Calculated properties

According to r2SCAN on HSE06 geometries, a S dopant on an O site (S_O) in beta-gallium(III) oxide (charge +3, spin 1/2, on the O site with 3 Ga at a mean 1.91 Å, about C1 symmetry, nucleus: O with 3 Ga at 1.80 to 1.95 Å, 2.96 Å from the atom with the most spin) (remark: this charge is never the stable one; in a test radical the isotropic part was over 25% off the all-electron value) has a ¹⁷O isotropic hyperfine coupling constant of -8.41 MHz and an A_dip(¹⁷O) (A∥ = A_iso + 2A_dip) of -7.34 MHz. According to r2SCAN+rVV10, the etch step (*N)2(*NH)Si(OH) + H2O(g) → (*N)2Si(OH)2···*NH2 (H2O adding across the Si-N back bond (to *NH)) on amorphous Si₃N₄ surface terminated with 4.3 NH₂ and 4.3 NH per nm² (initial Si coordination: O 1.64, N 1.71, N 1.79, N 1.86 Å, cell area 1.16 nm²) (remark: one patch of a glass that a learned potential made; one site of one small amorphous model; other bonds change too; the surface is metastable, as it has a lower form) has a Si-O distance at the transition state (a bond that the reaction forms) of 1.98 Å, a N-H distance at the transition state (a bond that the reaction forms) of 1.27 Å, a scissile O–H bond length in the transition structure of 1.24 Å and a lower bound for the imaginary wavenumber at the transition state of 1187 cm^-1.